hafnium zirconium boride (HfZrB4) (space group Immm)
functional: PBEsol
volume: 9.9 Å³/atom